When Cu2S4SiSr (I-42m) is calculated with PET-OMat-S (machine-learned potential), the formation energy is -0.9 eV per atom.
We ran SCAN+rVV10 on a neutral Pb interstitial in Ba2PbB6O12 (R-3) (42-atom cell, from the pure elements) (remark: doubtful: it includes the strain energy of another functional's geometry) and found that its formation energy is 2.1 eV.
When a neutral Cu interstitial defect in Al2GaInSb4 (Amm2) (32-atom cell, from the pure elements) is calculated with PET-OMat-S (machine-learned potential), the formation energy is 1.0 eV.
We ran r2SCAN meta-GGA on a neutral Ti-on-Sr antisite (site 2 of 2) in O9Sr3Ta2Ti (P-3m1) (45-atom cell) and found that its density of states within about 0.4 eV of the Fermi level is 0.265 states/eV per atom.
We ran rVV10 on HfTe8TiZr2 (P2/m) and found that its density of states within about 0.4 eV of the Fermi level is 0.416 states/eV per atom, its shear modulus (Hill average) is 19.96 GPa, its Young's modulus (Hill average) is 49.26 GPa and its Poisson's ratio (Hill average) is 0.234.
We ran HSE06 hybrid DFT on the (110) face of Au4Bi2Ge (P2_1/m) (9.0 Å film) and found that its density of states within about 0.2 eV of the Fermi level is 0.253 states/eV per atom.
When a sheet of Hf5S6Se4 (C2/m) (2 layers) is calculated with rVV10, the hole mass (harmonic mean over directions) is 0.223 m_e.
When Br2CaClNa (Cmcm) is calculated with SCAN+rVV10, the calculated smallest direct gap is 4.924 eV.
We ran DFT-LDA on OsTlOCl4 (C2/m) and found that its density of states within about 0.2 eV of the Fermi level is 0.431 states/eV per atom.
We ran r2SCAN+D3(BJ) on the (110) face of InKSe (Cmcm) (11.8 Å film) (remark: doubtful: it includes the strain energy of another functional's geometry) and found that its surface energy is 0.6 J/m².
When Ge substituting for As (site 2 of 3) in As4Cu3MgSr2 (P-4m2) (1 in 16) is calculated with r2SCAN+rVV10, the density of states within about 0.4 eV of the Fermi level is 0.169 states/eV per atom.
We ran MACE-MPA-0+D3(BJ) (machine-learned potential) on the (100) surface of Al2MoO6 (P42/mnm) (6.7 Å film) and found that its surface energy is 1.2 J/m².
We ran HSE12 on the (110) face of AuFe2Pd8 (C2/m) (11.2 Å film) and found that its density of states within about 0.2 eV of the Fermi level is 0.240 states/eV per atom, its spin polarisation near the Fermi level is -25.71 % and its largest spin moment on one atom is 3.942 μB.
We ran PET-OMat-S (machine-learned potential) on a neutral W-on-Ru antisite (next to 2 Mo, 8 Ru and 2 W) in Mo3Ru12W (P-6m2) (48-atom cell, from the pure elements) and found that its formation energy is 0.5 eV.
When a sheet of CaZnAsCl (R-3m) (1 layer) is calculated with HSEsol, the calculated band gap is 1.7 eV.
We ran r2SCAN meta-GGA on O5PV (P4/nmm) and found that its shear modulus (Hill average) is 43.75 GPa, its Young's modulus (Hill average) is 108.4 GPa, its elastic constant C11 is 259.2 GPa, its elastic constant C12 is 93.70 GPa, its elastic constant C13 is 30.15 GPa and its elastic constant C33 is 42.87 GPa.